Hf₄AgHgN₂ [P3̄m1, No. 164], superlattice with 2/2 periodicity
functional: OFR2
D(E) averaged from about 0.4 eV below to about 0.4 eV above EF: 0.430 states/eV per atom